DFT results

## dissociative ionization of gas-phase HfCl3Br by electron impact to give HfCl3⁺ + Br + 2e⁻
CCSD(T)//ωB97X-D3(BJ) results
remark: not checked against measurements
thermochemical onset at 0 K: 12.31 eV

## cubic Pt (Fm-3m), freestanding 4.98 nm thick membrane with (111) surface orientation, made, 22 ML, T = 300 K, I ∥ [1-21]
DFT-PBEsol results
remark: not checked against measurements
ballistic conductance per unit width at E − EF = -0.2 eV: 120 G₀/nm
ballistic conductance per unit width at E − EF = -0.1 eV: 123 G₀/nm
ballistic conductance per unit width at E − EF = +0.1 eV: 97.8 G₀/nm
ballistic conductance per unit width at E − EF = +0.2 eV: 81.5 G₀/nm

## aqueous cleavage of the Ga-O bond of [Ga(H2O)5-OH2]³⁺ by water, water exchange in pure water, 3 additional explicit water molecules
ωB97M-V/SMD//B3LYP-D4 results
remark: this method missed its lab check; continuum solvation is poor at so high a charge
G_rel of the reactant complex (RC) at 25 °C, with the infinitely separated reactants set to zero: -43.5 kJ/mol
relative Gibbs free energy of the Ga–O cleavage TS at 25 °C (separated reactants = 0): 9.0 kJ/mol
free energy of the product complex with respect to the isolated reactants at 25 °C: -39.3 kJ/mol

## MeCHO adsorbed on hydroxylated anatase TiO2(001), with 4.7 terminal OH per nm², coverage 0.78 per nm², intact
r2SCAN+rVV10 results
remark: the real surface's reconstruction is left out; at best metastable, as a reacted form is lower in r2SCAN+rVV10
shortest bond from adsorbate O to surface Ti: 2.30 Å
largest C-O bond length change upon adsorption: 0.019 Å
maximum adsorption-induced C–C bond length change: -0.017 Å
largest C-H bond length change upon adsorption: -0.013 Å

## cubic GaAs (F-43m), nickel interstitial at the As-core 30-degree Shockley partial, Burgers vector 1/6⟨112⟩, line along ⟨110⟩, glide plane (111), core structure: glide set, with its core atoms paired along the line, one defect per 16.0 Å of line
HSE06 on r2SCAN geometries results
remark: not checked against measurements; includes the potential of a charged line, which depends on the cell
Fermi level above the bulk VBM at which the defect at the core changes between charge states +1 and -1: 0.19 eV

## H_i defect in amorphous In-Ga-Zn oxide, cation ratio In:Ga:Zn = 3:2:1, charge -1, H bonded to an O whose In neighbours lie at 2.21, 2.22, 2.55 Å, next O at 2.38 Å from the H
DFT (r2SCAN) results
remark: a learned potential made the glass; this method's wavenumbers just missed their lab check
O-H stretching mode frequency (harmonic): 3681 cm^-1
r(O–H): 0.969 Å
Bader charge of H: 0.55 e

## NiPdSi (P-62m), r2SCAN structure
LAK + Boltzmann transport with a constant mean free path results
remark: not checked against measurements
Δρ⊥/ρ0 (orbital, averaged over three axes, Bλ = 100 T·nm): 1.3 %
Δρ⊥/ρ0 (orbital, averaged over three axes, Bλ = 1000 T·nm): 47 %
longitudinal Lorentz-force magnetoresistance Δρ/ρ0 (three-axis mean, B × mean free path = 100 T nm): 0.41 %
longitudinal Lorentz-force magnetoresistance Δρ/ρ0 (three-axis mean, B × mean free path = 1000 T nm): 11 %

## Ti(cyclo[CCHCHCHCH])Cl3 adsorbed on N/Ti-terminated TiN(100)
rev-vdW-DF2 results
r_max(Ti–Cl), adsorbate-internal bonds: 2.49 Å

## cubic W (Im-3m), strained along the (110) plane normal, no lateral cell relaxation
DFT-PBEsol results
true stress in tension at 18% strain: 50.7 GPa
true stress in tension at 21% strain: 53.3 GPa

## SnF4(001), reaction Sn* + PMe3(g) → Sn(PMe3)* at a top Sn atom (originally bonded to 6 F), 1.65 nm² cell
rev-vdW-DF2//r2SCAN+rVV10 results
remark: not checked against measurements; a state may be metastable
reaction energy of the ligand's uptake: -2.57 eV

## ZrO2:Ce in the polar orthorhombic phase at 6.25% cation substitution, the dopants filling adjacent (010) cation planes in turn, relaxed lattice, Zr30Ce2O64 simulation cell
r2SCAN+rVV10 results
density ρ: 6.102 g/cm3
effective polar phonon frequency: 297 cm^-1

## Ga-doped polar orthorhombic HfO2 (Pca2₁) with Ga on 18.8% of cation sites and charge-compensating vacancies on 4.69% of O sites, zero external stress, random alloy modelled by one Hf26Ga6O61 SQS
DFT (r2SCAN) results
remark: not checked against measurements
a-axis lattice constant: 5.224 Å
b-axis lattice constant: 5.002 Å
c-axis lattice parameter: 5.054 Å

## beta-Si3N4 (P63/m), substitutional arsenic on the silicon site (As_Si), net magnetization 1 μB (q = -4), 0 μB (q = -5)
DD-r2SCAN results
remark: it has rearranged away from the named sites; one charge is never the lowest (negative U); an unsure charge correction; such values missed their lab check
E(q = -4, Req of q = -5) − E(q = -4, Req of q = -4): 0.90 eV
Huang–Rhys factor on the q = -4 potential energy surface, starting from the q = -5 structure: 23
1D effective phonon energy ħΩ, charge -4, -4/-5 CCD: 33 meV
E(q = -5, Req of q = -4) − E(q = -5, Req of q = -5): 1.39 eV
Huang–Rhys factor on the q = -5 potential energy surface, starting from the q = -4 structure: 27
1D effective phonon energy ħΩ, charge -5, -4/-5 CCD: 47 meV

## cubic IrAl (Pm-3m), anti-site disordering, degree of long-range order η = 0.00, 1 for perfect order, 0 for a random alloy
DFT-PBEsol results
remark: the lattice partly rebuilt itself on relaxing; a cell changed shape, which a film might not allow
closest Al···Al contact: 2.50 Å
d_min(Al–Ir): 2.33 Å
closest Ir···Ir contact: 2.56 Å

## tetragonal Ti2CN (I41/amd), vacancy-mediated silicon diffusion, ordered alloy, substitutional on the Ti site, paired with a Ti vacancy
RPBE on r2SCAN geometries results
remark: the same calculation in r2SCAN missed its lab check
Ea for diffusion at constant cv: 3.36 eV

## GaN, layered hexagonal, buckling suppressed by constraint, Er dopant on 8.33% of cation sites, zero external stress, random alloy modelled by one Ga44Er4N48 SQS
HSE06 on r2SCAN+rVV10 geometries results
remark: this method missed its lab check; 4f levels left out
calculated energy gap (counting any defect levels): 2.6 eV

## a Si dangling bond (backed by three Si) near the interface of HfO2 on Si(001), 0.6 Å into the Si from interface 1, the upper (001) face of Si against HfO2, total charge 0, reaction: Si• + H2 → Si-H + H
hybrid DFT (HSE06) results
remark: one path at one site in one model; the released atom ends up bonded, not free; this method missed its lab check
forward reaction barrier: 1.02 eV
back-reaction barrier, Eb,rev: 0.75 eV
reaction energy: 0.27 eV

## Ni(111) with adsorbed CH3CH(CH3)OH
optB88-vdW//rev-vdW-DF2 results
remark: the same calculation in rev-vdW-DF2 missed its lab check on binding energies
Gibbs free energy change on adsorption (harmonic) at 200 °C and 10 Pa: 0.43 eV
Gibbs free energy change on adsorption (harmonic) at 300 °C and 10 Pa: 0.68 eV
Gibbs free energy change on adsorption (harmonic) at 400 °C and 10 Pa: 0.92 eV

## a-InGaZnO (In:Ga:Zn = 3:1:2), O atom (bonded to 1 In, 1 Ga and 1 Zn; to 2 In, 1 Ga and 1 Zn without the defect; 2.85 Å from the defect) at an O vacancy (charge 0; the missing O was bonded to 1 In, 2 Ga and 1 Zn; nearest metals In at 1.7 Å, Ga at 2.0 Å, Zn at 2.1 Å, Ga at 2.2 Å and In at 3.7 Å)
DFT (r2SCAN) results
remark: not checked against measurements; a learned potential made the glass; it may ionize in a larger cell; with the core hole its sign may differ
initial-state oxygen 1s core-electron binding energy minus its mean value in the film without defects: -0.55 eV
initial-state O 1s core-level shift (CLS) from the same atom's binding energy in the pristine structure: -0.27 eV

## a-SiO2 with an OH site density of 4.1 sites/nm², reaction O-H* + MoF6 → O-MoF5* + HF at a full inhibitor layer of acetic acid (bound by AcOH + OH* → C2H3O2* + H2O; 3.4 per nm²), 10 Pa gas pressure, 1.45 nm² cell
transition-state theory on r2SCAN+rVV10 results
remark: not checked against measurements; one patch of a glass that a learned potential made; the slab has a lower form; with estimated vibrations
log10 of the pre-exponential factor for the reaction from the adsorbed state in s⁻¹ at 400 °C: 13.2
log10 of the surface reaction rate constant relative to the adsorbed state, k in s⁻¹, T = 400 °C: -2.1

## substitutional fluorine impurity (F_O) in amorphous In-Ga-Zn-O of composition In:Ga:Zn = 1:3:2, charge state +1, fluoride ion, F–Ga bond lengths 1.95, 2.12 and 2.18 Å
DFT (r2SCAN) results
remark: a learned potential made the glass
highest harmonic frequency from a partial Hessian of the defect atoms only: 412 cm^-1
Bader charge of that F: -0.79 e

## an extra Al atom in amorphous MgAl2O4, mean over cells' lowest sites
PBEsol on r2SCAN geometries results
remark: not checked against measurements; a learned potential made the glass; an electronic state is unsure; inside a band
(+/0) thermodynamic transition level above the valence band edge: 3.76 eV

## gaseous GaCl2(PH3), name: dichloro(phosphine)gallium
ωB97M-V//ωB97X-D3(BJ) results
contribution of gallium 4s atomic orbitals to the molecular orbital that loses an electron on vertical ionization: 36 %
contribution of chlorine 3p atomic orbitals to the molecular orbital that loses an electron on vertical ionization: 26 %
contribution of gallium 4p atomic orbitals to the molecular orbital that loses an electron on vertical ionization: 22 %
contribution of phosphorus 3p atomic orbitals to the molecular orbital that loses an electron on vertical ionization: 5 %
proportion of the orbital vacated on vertical ionisation lying outside the occupied shells of the free atoms: 7 %
RMS radius of the vertically ionized orbital: 2.0 Å

## aqueous wet-etch step in which HF breaks the Ge-H bond of GeH(GeH3)2-H (a cluster model for germanium), 1 further explicit water, etchant at 1 mol/L, direct path with no adduct
PBE0-D3(BJ)/SMD//B3LYP-D4 results
remark: this method missed its lab check
G_rel of the reactant complex (RC) at 25 °C, with the infinitely separated reactants set to zero: 23.7 kJ/mol
transition-state Gibbs energy with respect to the separated reactants at 25 °C (Ge-F bond forming, Ge-H bond breaking, hydrogen transfer): 168.4 kJ/mol
free energy of the product complex with respect to the isolated reactants at 25 °C: 19.2 kJ/mol

## ferroelectric Pca2_1 ZrO2(001) film sandwiched between N-terminated VN(111) electrodes under short-circuit conditions, d = 8 cation planes, B1-phase VN strained to be commensurate with the film, one domain, abrupt junctions, P referred to the cubic fluorite parent phase
spin-polarized r2SCAN+rVV10 on geometries relaxed without spin results
remark: the same calculation in r2SCAN+rVV10 missed its lab check; the electrode is strained by up to 5.0%; an electrode reconstructed; includes any change in the interface's bonding
n-type SBH difference between polarization states (away from minus toward the electrode): -0.51 eV

## gas-phase dissociative electron attachment e⁻ + SnMe3(dmae) → SnMe2(dmae)⁻ (rearranged) + CH3, dmae: 2-dimethylaminoethoxo
ωB97M-V//ωB97X-D3(BJ) results
remark: not checked against measurements
thermochemical onset at 0 K: 1.06 eV

## the gas-phase reaction Al(CH3CH(CH2)CH3)2(acac) → Al(CH3CH(CH2)CH3)(acac)(CH3) + CH3CHCH2, acac: acetylacetonate
PBE0-D3(BJ) results
ν‡ (magnitude of the imaginary frequency): 384 cm^-1
d(C–C) at the saddle point for the bond being cleaved: 2.262 Å
d(Al–C) at the transition state for the bond being cleaved: 2.084 Å
Al···C distance in the TS geometry (bond making): 2.191 Å

## InGaZnO4 (amorphous, bare surface), intact adsorbed BCl3, surface coverage 0.86 nm⁻²
r2SCAN on r2SCAN+rVV10 geometries results
remark: one small patch, and a learned potential made the glass; partly dissociated, with a bond stretched by over 18%; at best metastable, as a reacted form is lower
vacuum-level shift upon adsorption (vs. the adsorbate-free surface): 0.03 eV

## a-InGaZnO (In:Ga:Zn = 1:2:1), O atom (neighbours Ga at 1.80 Å (which has 4 O), In at 2.14 Å (6 O), In at 2.15 Å (5 O)), defect-free, melt-quenched sample 1, broadened by 1 eV, energy scale aligned to the experimental peak of ZnO
r2SCAN with half a core hole results
remark: such values missed their lab check; a learned potential made the glass
oxygen K-edge XAS onset (0.25 Mb cross-section threshold): 531.89 eV
centroid energy of the O K-edge absorption spectrum between 528 and 548 eV: 538.56 eV
O K-edge XANES peak energy (peak 1 of 2): 535.1 eV
photon energy of O K-edge absorption peak 2 of 2: 539.6 eV

## silicon (100)-(2×1) surface, dimer dangling bonds each saturated by one H, reaction Si-H* + AlMe3 → Si-AlMe2* + CH4 (ligand exchange on a hydrogen-ended surface), in-plane supercell area 1.18 nm²
transition-state theory on rev-vdW-DF2//r2SCAN+rVV10 results
remark: not checked against measurements
log10 of the rate constant in s⁻¹ from the adsorbed state at 300 °C: 4.5
log10 of the rate constant in s⁻¹ from the adsorbed state at 400 °C: 5.7

## an isolated pair of neutral Ga and Sb atoms, lowest electronic state found, head-on collision, by centre-of-mass energy
scalar-relativistic CCSD(T) results
remark: not checked against measurements
closest-approach distance at 1 eV: 1.955 Å
closest-approach distance at 3 eV: 1.830 Å
closest-approach distance at 10 eV: 1.619 Å
closest-approach distance at 30 eV: 1.381 Å
closest-approach distance at 100 eV: 1.113 Å
closest-approach distance at 300 eV: 0.887 Å

## Cl2 adsorbed on 4H-SiC(0001), with one H on each top Si atom, coverage 1.02 per nm², intact
HSE06-D3//r2SCAN+rVV10 results
remark: not checked against measurements
ΔE_ads (negative means binding): -0.21 eV